clean (10$\bar{1}$0) face of ZnO in the wurtzite structure, etch step HBr(g) → Br (on 1 Zn) + H (on 1 O) (HBr splitting its H-Br bond, starting over Zn and O), computational cell spanning 1.34 nm² in the surface plane; HSE06-D3(BJ)//r²SCAN+rVV10; calculated thin-slab energy gap before the reaction step, taking surface states into account: 2.51 eV; E$_{HOMO}$ − E$_{vac}$ of the slab before reaction: -6.72 eV; slab conduction band minimum (CBM) including surface states, relative to vacuum, before reaction: -4.21 eV; calculated thin-slab band gap including surface states with the products adsorbed: 2.55 eV
wurtzite GaN doped with 16.7% B on the cation sites, (0001) epitaxial film, 0% biaxial strain, alloy modeled by one Ga$_{40}$B$_{8}$N$_{48}$ SQS; r²SCAN+rVV10 (remark: this method missed its lab check); electronic dielectric constant in the basal plane: 5.35; ε$_{∞}$ parallel to c: 5.60
amorphous HfO$_{2}$ with 6.7 OH/nm², reaction O-H* + Hf(OtBu)4 → O-Hf(OtBu)3* + tBuOH (Hf(OtBu)4 = tetrakis(tert-butoxo)hafnium) at a full inhibitor layer of bis(dimethylamino)dimethylsilane (bound by SiMe2(NMe2)2 + H* → SiC4H12N* + C2H7N; 1.7 per nm²), less one molecule per cell,, A = 1.19 nm², P = 10 Pa; transition-state theory on HSE06-D3(BJ)//r²SCAN+rVV10 (remark: not checked against measurements; one patch of a glass that a learned potential made; with estimated vibrations); log10(k$_{rev}$/s⁻¹) at 250 °C: 10.5; log10 of the reaction probability per surface collision at 250 °C: -0.4
amorphous 5:1:6 indium-gallium-zinc oxide, O atom (neighbours Zn at 1.94 Å (which has 4 O), In at 2.16 Å (6 O), In at 2.20 Å (5 O)), quenched structure 1, no defects, broadening of 1 eV, energy axis shifted so the ZnO peak matches experiment; LAK with a full core hole on r²SCAN geometries (remark: not checked against measurements; a learned potential made the glass); O K-edge XANES peak height (absolute cross section, peak 1 of 5): 0.98 Mb; oxygen K-edge photoabsorption cross section at peak 2 of 5: 0.59 Mb; O K-edge XANES intensity at the top of peak 3 of 5 (as a cross section): 0.60 Mb; O K-edge XAS intensity at the top of peak 4 of 5 (as a cross section): 0.45 Mb; O K-edge XAS intensity at the top of peak 5 of 5 (as a cross section): 0.37 Mb
gaseous [ZnH(NH2)]2; PBE0-D3(BJ); Zn-H bond length (central atom to ligand): 1.536 angstrom; Zn-N bond length (central atom to ligand): 2.019 angstrom; intrinsic atomic orbital charge on the central Zn: 1.22 e; Bader charge of the central Zn atom: 0.93 e; internuclear distance between the central atoms: 2.926 angstrom
monoclinic (P21/c) ZrO2 with N on 3.12% of the anion sites and F on 3.12% of the anion sites, relaxed lattice, Zr$_{32}$O$_{60}$N$_{2}$F$_{2}$ simulation cell; r2SCAN meta-GGA (remark: not checked against measurements); average high-frequency dielectric constant ε$_{∞}$: 4.89
near-interface interstitial H atom in the Al$_{2}$O$_{3}$-on-Al$_{0.25}$Ga$_{0.75}$N(0001) stack, 4.6 Å into the Al0.25Ga0.75N from interface 1, the Ga face, (0001), of Al0.25Ga0.75N against Al2O3, bonded to 1 N at charge +1, bonded to 1 Al + 2 Ga at charge -1; HSE06 hybrid DFT (remark: one site in one model; its depth differs with its charge); total spin magnetic moment (q = -1): 0.00 μB; nearest-neighbor distance of the H atom, to Al, charge state -1: 1.771 angstrom; intrinsic atomic orbital charge, H atom, q = -1: -0.27 e
Cl at the Σ11 (332)[1$\bar{1}$0] symmetric tilt grain boundary in bcc Mo, solute coverage of one atom per 0.93 nm²; RPBE (remark: only its sign in r2SCAN was checked against measurements); solute-induced change in the work of separation per solute atom in the Rice-Wang model, lowest-energy site on either fracture surface (negative = embrittling): -4.75 eV
an O vacancy with added Cl near the interface of amorphous SiO2 on amorphous InGaZnO4 (model 2), 5.7 Å into the amorphous SiO2 from interface 1; TASK (remark: one site in one model; one charge is only metastable; the same calculation in HSE06 missed its lab check); E(+1/0) − E$_{V}$, with E$_{V}$ of amorphous InGaZnO$_{4}$: 2.91 eV
amorphous InGaZnO$_{4}$ with a low mass density of 4.75 g cm⁻³, Ga atom (bonded to 4 O; 2.53 Å from the defect) at interstitial H (charge -1; as a hydroxyl; nearest metals Ga at 2.4 Å, Ga at 2.5 Å, Zn at 2.5 Å, Zn at 3.2 Å and In at 3.4 Å); r2SCAN meta-GGA (remark: such values missed their lab check; a learned potential made the glass; metals trap two of the electrons, and in HSE06 such forms are almost never as stable as charge +1; includes a lasting rearrangement of the glass); ⁷¹Ga QCC (C_Q): 13.2 MHz; quadrupolar asymmetry parameter η$_{Q}$: 0.82
breaking of the Si-N bond in a cluster model of SiCN, Si(NH$_{2}$)$_{3}$-N(CH$_{3}$)SiH$_{3}$, on reaction with HF in the aqueous phase, associative pathway, 3 additional explicit waters, etchant concentration 1 mol/L; LC-ωPBE-D3(BJ)/SMD//B3LYP-D4 (remark: this method missed its lab check; the change with temperature is unreliable; probably overstates the barrier, as another protonated group would leave first; ωB97M-V's Si-N barriers are far below those from measured etch rates); log10 of the pseudo-first-order Eyring rate constant per bond in s⁻¹ at 80 °C and 1 mol/L etchant: 6.7
a single Sb adatom on monolayer MoS2; transition-state theory on PBEsol (remark: the same calculation in r2SCAN+rVV10 missed its lab check on barriers; the search for paths was incomplete; a saddle lies slightly off the traced path; assumes that the spin changes freely along the path; the prefactor is assumed, and may be tenfold off); hopping rate per path in the easiest direction at 25 °C: 6.4e+08 s⁻¹; hopping rate per path in the easiest direction at 100 °C: 5e+09 s⁻¹; hopping rate per path in the easiest direction at 250 °C: 5.8e+10 s⁻¹; hopping rate per path in the easiest direction at 400 °C: 2.4e+11 s⁻¹
bond scission in MoN(CO)$_{3}$* to give MoN(CO)$_{2}$* and CO* on a β-Mo$_{2}$N(001) slab terminated by Mo and N atoms; harmonic transition-state theory on optB88-vdW//rev-vdW-DF2 (remark: the same calculation in rev-vdW-DF2 missed its lab check on barriers; no saddle, and the path may rise further); lg(k$_{fwd}$/s⁻¹) at 200 °C: 7.8; lg(k$_{fwd}$/s⁻¹) at 300 °C: 8.6; lg(k$_{fwd}$/s⁻¹) at 400 °C: 9.3; log10 of the backward rate constant in site⁻¹ s⁻¹ at 300 °C and unit coverages: 6.1
gaseous TiCl3I, name: trichloroiodotitanium; CCSD(T)//ωB97X-D3(BJ) (remark: not checked against measurements; a large triples correction; probably a little low, as the bonds to iodine come out too short); E(neutral) − E(anion) with both at the neutral equilibrium geometry: 2.29 eV; vertical detachment energy of the anion: 3.09 eV
cyclo[CCHCHCHCHCHCHCH] ring on Al-terminated CuAl$_{2}$(001) (θ phase); rev-vdW-DF2 (remark: this method missed its lab check); formation energy relative to CH$_{4}$(g) and H$_{2}$(g): 8.94 eV
initially unpassivated copper (100) surface with iodine adsorbed to an areal density of 1.0 atoms/nm², reaction HI(g) → I(surface) + 1/2 H2(g), simulation cell with a 1.01 nm² cross-section parallel to the surface; rev-vdW-DF2//r²SCAN+rVV10 (remark: r2SCAN+rVV10 missed its lab check); mean reaction energy between zero coverage and this coverage: -1.87 eV
appearance of Cl⁺ from gaseous InCl$_{3}$ under electron impact (co-products: InCl$_{2}$ + 2 e⁻); CCSD(T)//ωB97X-D3(BJ) (remark: not checked against measurements); thermochemical threshold at 0 K: 16.58 eV
quartz (silica) (space group P3$_{2}$21), C-on-Si substitution, spin magnetic moments of 1 and 0 μB in charge states +1 and 0, respectively; HISS (remark: such values missed their lab check); relaxation energy in charge state 0, from the equilibrium geometry of charge state +1: 3.09 eV
AlMe2(OiPr) adsorbed on hydroxylated α-Al2O3(0001), with 15.3 bridging OH per nm², molecular adsorption, coverage 0.73 nm⁻²; ωB97M-V//r²SCAN+rVV10 (remark: not checked against measurements; counts from the monomer, though the vapour can be largely dimers); adsorption energy E$_{ads}$ (negative = exothermic): -2.21 eV
gas-phase reaction AlEt3(SMe2) → AlEt3 + Me2S; a collision-limit estimate on r²SCAN-D4//PBE0-D3(BJ) (remark: not checked against measurements); log10(k∞,max/s⁻¹) at 200 °C: 10.1; log10(k∞,max/s⁻¹) at 300 °C: 11.5; log10(k∞,max/s⁻¹) at 400 °C: 12.5
Si$_{0.5}$Ge$_{0.5}$(100)-p(2×2) (clean, asymmetric-dimer model), surface Si atom (bonded to 3 Ge, and to N of the adsorbate; 0.4 Å below the adsorbate-free surface's top heavy atom) beside reacted SiMe2(NMe2)2 (split into C4H12NSi (on Ge and Si) and C2H6N (on Si)), areal coverage of 0.82 per square nanometer; r²SCAN on r²SCAN+rVV10 geometries (remark: one random arrangement of the alloy; other products may be lower); ground-state partial charge on Si from Bader analysis: 1.11 e; Bader charge of Si with the core hole (hole charge included): 0.35 e
a-In-Ga-O (cation ratio In:Ga = 1:2), Ga atom (bonded to 5 O at 1.83 to 2.19 Å), quenched structure 1, no defects; LAK on r²SCAN geometries (remark: such values missed their lab check; a learned potential made the glass); ⁷¹Ga QCC (C_Q): 14.2 MHz
zinc impurity at the CSL Σ7 (21$\bar{3}$0)[0001] symmetric tilt boundary in close-packed hexagonal ruthenium, solute coverage of one atom per 0.61 nm²; r2SCAN meta-GGA (remark: only its sign was checked against measurements; the host has moments that may be an artifact); free-surface minus interface segregation energy per solute atom (Rice-Wang, negative = embrittling), with the solute at its as-cleaved surface site: -0.57 eV; solute-induced change in work of separation, without solute migration to a more stable surface site: -0.15 J/m^2
the gas-phase dissociation Si(nPr)F2 → Si(nPr)F + F; B2GP-PLYP-D3(BJ)//ωB97X-D3(BJ) (remark: not checked against measurements); D_0: 5.21 eV